Calculated properties

PBE0-D3(BJ)//ωB97X-D3(BJ) gives the gas-phase dissociative electron attachment e⁻ + TiCl3(hmds) → TiCl2(hmds)⁻ + Cl (hmds: bis(trimethylsilyl)amido) (remark: not checked against measurements) a thermodynamic energy threshold E<sub>thr</sub> at 0 K of 2.53 eV.
CCSD(T)//ωB97X-D3(BJ) gives ScBr<sub>3</sub> + CH<sub>3</sub>SH → Sc(CH<sub>3</sub>S)Br<sub>2</sub> + HBr (gas-phase protonolysis) (remark: the same calculation in ωB97M-V missed its lab check on transition metals' reaction enthalpies) an enthalpy of reaction at 298 K of 70.3 kJ/mol.
DFT (r2SCAN) gives the Cr<sub>Ga</sub> defect in CuAu-type InGaAs<sub>2</sub> (total magnetization (μB): 3 for q = 0, 4 for q = -1) (remark: one charge would lose its carrier to a band; such values missed their lab check) an E<sub>rel</sub> (q = 0, from the q = -1 geometry) of 0.13 eV, a S (q = 0, from the q = -1 geometry) of 11, a 1D effective phonon energy ħΩ, charge 0, 0/-1 CCD of 11 meV, an E<sub>rel</sub> (q = -1, from the q = 0 geometry) of 0.13 eV, a S (q = -1, from the q = 0 geometry) of 11 and a 1D effective phonon energy ħΩ, charge -1, 0/-1 CCD of 11 meV.
r²SCAN+rVV10 gives a 4-atom Sn cluster on monolayer h-BN (lowest flat-lying form) a minimum intra-cluster Sn-Sn bond length of 2.82 Å, a distance to the nearest surface N atom of 3.37 Å, a Σq_Bader over the cluster atoms of 0.07 e, a total Hirshfeld spin moment of the cluster of 0.0 μB and an energy to detach the cluster from the support with its shape held frozen (positive if bound) of 0.75 eV.
TASK on r²SCAN geometries gives Al_Zn-doped MgZnO<sub>2</sub> (Pmc21) at 6.25% site fraction, 1.3×10²¹ Al/cm³ (ordered alloy, periodically repeated neutral dopants, lattice constants fixed at the undoped r2SCAN values, no SOC) (remark: not checked against measurements) a doped-to-undoped band velocity ratio at the Fermi surface, corrected for supercell band folding of 1, a Bloch character of the unfolded band at the Fermi energy of 99 %, a fraction of the band's weight on aluminum at the Fermi surface of 0.6 % and a replaced-atom character of the undoped band at the Fermi surface of 2.1 %.
hybrid DFT (HSE06) predicts that the (F<sub>O</sub>–Sc<sub>Hf</sub>) defect complex in HfZrO<sub>4</sub> (HZO) [Pc, No. 7] (polar orthorhombic phase, Hf and Zr in alternate (001) planes, charge -1, spin 1/2, on the O site with 2 Hf and 1 Zr at a mean 2.11 Å, about C1 symmetry, nucleus: Zr with 6 O at 2.08 to 2.27 Å and 1 F at 2.34 Å, with the most spin) has a spin density integrated over the atom's Voronoi cell of 0.477 electrons, an atomic s spin population ρ<sub>s</sub> (PAW sphere) of 0.042 electrons, an integrated p spin density inside the atomic PAW sphere of 0.002 electrons, a d-orbital spin population in the atom's PAW sphere of 0.347 electrons and a f-electron spin density integrated over the atomic PAW sphere of 0.001 electrons.
DFT-PBEsol predicts that a TiO<sub>2</sub>/SiO<sub>2</sub> superlattice (anatase structure, (100) orientation) (2 + 2 cation planes per period, cell relaxed to zero stress, P2/m) (remark: not checked against measurements) has a frequency of the lowest optical mode at Γ in the 48-atom cell without LO-TO splitting of 97 cm⁻¹ and a highest optical phonon frequency at q = 0 (48-atom cell, no non-analytical correction) of 985 cm⁻¹.
DFT (r2SCAN) predicts that the (Ca<sub>Al</sub>–Va<sub>Al</sub>) defect complex in wurtzite aluminum nitride [P6<sub>3</sub>mc, No. 186] (total magnetization (μB): 1 for q = +1, 0 for q = 0) (remark: the same atoms are lower as another defect) has a ΔQ (+1/0) of 1.17 amu^½ Å and a largest single-atom relaxation between charge states +1 and 0 of 0.11 Å.
DFT (r2SCAN) gives a vacant Si site near the interface of SiO<sub>2</sub> on 4H-SiC(1-100) (4H-SiC region, 3.8 Å from interface no. 2, 4 C in the site's first coordination shell) (remark: one site in one model; the same calculation in HSE06 missed its lab check) a spacing of the (q/q−1) and (q+1/q) charge transition levels, U_eff = ε(q/q−1) − ε(q+1/q), at q = -2 of 0.50 eV and a spacing of the (q/q−1) and (q+1/q) charge transition levels, U_eff = ε(q/q−1) − ε(q+1/q), at q = -3 of 0.45 eV.
DFT (r2SCAN) gives grain-boundary diffusion of Nb along the Σ11 (113)[1-10] symmetric tilt boundary of fcc Ir (remark: this method missed its lab check) a migration energy of the substitutional niobium–iridium vacancy complex along [1-10] of 1.53 eV and a migration energy of the substitutional niobium–iridium vacancy complex along [33-2] of 2.58 eV.
DFT-PBEsol gives wurtzite Zn<sub>0.67</sub>Mg<sub>0.33</sub>O containing 16.7 at.% strontium relative to total cations (zero stress, one Zn<sub>24</sub>Mg<sub>16</sub>Sr<sub>8</sub>O<sub>48</sub> special quasirandom structure (SQS)) (remark: not checked against measurements) a longitudinal wave velocity along the c axis at constant electric displacement of 6.16 km s⁻¹.
r²SCAN ΔSCF on r²SCAN+rVV10 geometries predicts that a C atom (bonded to 2 H, N and C) of intact adsorbed AlH3(NEtMe2) on hydroxylated α-Al<sub>2</sub>O<sub>3</sub>(0001) (15.3 bridging OH/nm²) (surface coverage 0.73 nm⁻²) (remark: its lab check passed, but had no case like this) has a C 1s BE (vs. E<sub>vac</sub> of the adsorbate-free surface, one-point calibration to experiment) of 290.89 eV.
harmonic transition-state theory on rev-vdW-DF2 gives the reaction cyclo[CH2CHCHCHCHCHCHCH]* + O* → cyclo[CCHCH2CHCHCHCHCH]* + OH* on Rh(100) (remark: this method missed its lab check on barriers) a log10 of the forward rate constant in s⁻¹ at 200 °C, per site at unit coverages of 2.9, a log10 of the forward rate constant in s⁻¹ at 300 °C, per site at unit coverages of 4.6, a log10 of the forward rate constant in s⁻¹ at 400 °C, per site at unit coverages of 5.7 and a log10 k<sub>b</sub> (s⁻¹ per site, unit coverages) at 300 °C of 6.2.
r²SCAN+rVV10 gives TiO<sub>2</sub> in the rutile structure with Ce occupying 1 of the Ti sites in 16 formula units (stress-free, space group Cm, the ideal rutile cell's axes a ≤ b) (remark: this method missed its lab check; the rutile cell can't hold a distortion that may lower it; functionals disagree on how polar it is; the cell is polar, so this may be a frozen ferroelectric's response; undoped rutile TiO2 comes out much too soft) a soft-mode frequency along the a axis of 59 cm⁻¹, a soft-mode frequency along the b axis of 65 cm⁻¹, a soft-mode frequency along the c axis of 28 cm⁻¹, a soft-mode fraction of the ionic dielectric constant along a of 0.25, a soft-mode share of the b-axis lattice permittivity of 0.50 and a c-axis soft-mode contribution normalized to the c-axis ionic dielectric constant of 0.74.
harmonic transition-state theory on rev-vdW-DF2 gives the elementary step Si<sub>3</sub>H<sub>8</sub>* → SiH<sub>3</sub>SiH<sub>2</sub>SiH<sub>2</sub>* + H* on NiSi(111) (Ni/Si termination) precovered with 1.9 ethylcyclopentadienyl (EtCp) per nm² (supercell area of 1.54 nm²) (remark: this method missed its lab check on clean surfaces' barriers; a lower path, on which other bonds change too, may exist) a log10 k<sub>fwd</sub> (s⁻¹) at 200 °C of 5.8, a log10 k<sub>fwd</sub> (s⁻¹) at 300 °C of 6.9, a log10 k<sub>fwd</sub> (s⁻¹) at 400 °C of 7.7, a log10 k<sub>b</sub> (s⁻¹ per site, unit coverages) at 300 °C of -2.7 and a log10 of the probability of reaction per impinging gas molecule at 300 °C, provided the layer does not block it of -5.0.
RPBE ΔSCF on r²SCAN+rVV10 geometries gives a C atom (bonded to 3 H and N; one of 2 alike) of intact adsorbed SiH3(NMe2) on bare Cu(111) (coverage 1.14 per nm²) (remark: its lab check passed, but had no case like this) a BE(C 1s) relative to the Fermi edge with single-line experimental calibration of 285.69 eV.
HSE06 ΔSCF predicts that a Ga atom (bonded to 3 N at 1.87 to 1.89 Å and 1 H at 1.95 Å; bonded to the added H; 3.4 Å into the GaN from the interface at the N face (000-1) of GaN) at interstitial H (charge +1; 5.4 Å into the GaN from the interface at the N face (000-1) of GaN) in a stack of Al<sub>2</sub>SiO<sub>5</sub> on (0001)-oriented GaN (remark: atoms' shifts narrowly missed their lab check; one small model of the interface) has a Ga 2p CLS vs. the mean BE in the defect-free GaN interior of 1.32 eV.
RPBE on rescaled r²SCAN geometries predicts that a free-standing 0.63 nm thick (110) film of PtAl2 [Fm-3m] (3 atomic layers) has a density of states at the Fermi level of 0.550 states/(eV atom).
DFT (r2SCAN) predicts that an O atom (bonded to 1 In and 3 Zn at 1.94 to 2.20 Å) in a-InZnO (In:Zn = 2:1) (non-defective cell, melt-quench realization 7) (remark: such values missed their lab check; a learned potential made the glass) has a ¹⁷O C_Q of 3.74 MHz and a quadrupolar asymmetry parameter η<sub>Q</sub> of 0.17.
r²SCAN on r²SCAN+rVV10 geometries gives a C atom (in C6H18N3Ti; bonded to 3 H and N; 5.1 Å above the adsorbate-free surface's top heavy atom; one of 5 alike) of reacted TiCp(NMe2)3 (split into C6H18N3Ti (on Si and Ti) and C5H5 (on Ti)) on TiSi<sub>2</sub>(001) (Strukturbericht C54, clean surface) (surface coverage 0.64 nm⁻²) (remark: the thin slab distorts; the surface is metastable, as it has a lower form; other products may be lower) an atoms-in-molecules (AIM) charge on C in the ground state of 0.36 e and a range of initial-state C 1s core-level shifts among like atoms (max − min) of 0.24 eV.
r²SCAN on r²SCAN+rVV10 geometries gives a freestanding (100)-oriented film of rocksalt MgO (Fm-3m, 7 cation layers thick) (3×3 cell with bare faces: 1 Zn substituted for Mg, 79 Å² cell, dopant layer = outermost cation layer) (remark: the same calculation in r2SCAN+rVV10 missed its lab check) a segregation energy relative to the film centre, negative if favourable of -0.185 eV per Zn.
HISS predicts that near-interface oxygen vacancy in a-Y<sub>2</sub>O<sub>3</sub>/a-SiO<sub>2</sub> (d = 1.3 Å from interface 1 into a-Y<sub>2</sub>O<sub>3</sub>, local coordination 4 × Y) (remark: one site in one model; the same calculation in HSE06 missed its lab check) has a +1/0 CTL referenced to the VBM of amorphous Y<sub>2</sub>O<sub>3</sub> of 4.80 eV.
hybrid DFT (HSE06) predicts that the Bi<sub>Hf</sub> defect in monoclinic hafnia (charge 0, spin 1/2, about C1 symmetry, nucleus: O with 3 Hf at 2.11 to 2.24 Å and 1 Bi at 2.33 Å, 2.33 Å from the atom with the most spin) (remark: this charge is never the stable one) has an integrated p spin density inside the atomic PAW sphere of 0.053 electrons.
transition-state theory on HSE06-D3(BJ)//r²SCAN+rVV10 predicts that the reaction AlCH3(g) + H* → AlH(CH3)* (insertion in a surface bond) at a surface C atom at a step's edge on 4H-SiC(0001) with bilayer steps and an adsorbed H layer (2.62 nm² supercell) (remark: not checked against measurements; a barrierless path may exist) has a base-10 logarithm of the per-site rate (s⁻¹, per free site) of barrier crossing from the gas at 1 Torr and 1100 °C of 0.1, a base-10 logarithm of the per-site rate (s⁻¹, per free site) of barrier crossing from the gas at 1 Torr and 1350 °C of 0.7, a base-10 logarithm of the per-site rate (s⁻¹, per free site) of barrier crossing from the gas at 1 Torr and 1600 °C of 1.2, a common logarithm of the rate constant in s⁻¹ for the adsorbed reactant to cross the barrier at 1100 °C of 7.7 and a common logarithm of the rate constant in s⁻¹ for the adsorbed reactant to cross the barrier at 1350 °C of 8.4.